[PBEsol on r²SCAN+rVV10 geometries] unsupported 6-cation-layer HfO₂ (1̄11) slab cleaved from the monoclinic P21/c phase, gadolinium doping in the innermost layers, 2 Gd in place of Hf plus 1 O vacancy per 44 Å², bare surfaces (remark: not checked against measurements): solution energy (taking up bixbyite Gd2O3 and giving off monoclinic HfO2) = 0.770 eV per Gd, magnitude of the change on doping in the vacuum-level step = 0.51 eV
[one-shot HSE06 on r²SCAN+rVV10 orbitals and geometries] free-standing (101) slab of tetragonal (P42/nmc) ZrO₂ with 6 cation layers, indices based on a 3.6 × 3.6 × 5.2 Å unit cell, no adsorbates, 2 Gd_Zr + 1 V_O per 45 Å² cell, dopants at the slab center (remark: not checked against measurements; the doped film is only metastable): solution energy (taking up bixbyite Gd2O3 and giving off monoclinic ZrO2) = -0.223 eV per Gd
[one-shot HSE06 on r²SCAN+rVV10 orbitals and geometries] free-standing (101) slab of tetragonal (P42/nmc) Hf₀.₅Zr₀.₅O₂ with 6 cation layers, indexed on a 3.6 × 3.6 × 5.2 Å cell, Hf and Zr in alternate planes, bare, doped with 2 Gd for Hf and 1 O vacancy per 45 Å² cell, dopants in the outermost cation layer (remark: not checked against measurements; the doped film is only metastable): solution energy (taking up bixbyite Gd2O3 and giving off monoclinic HfO2) = -0.956 eV per Gd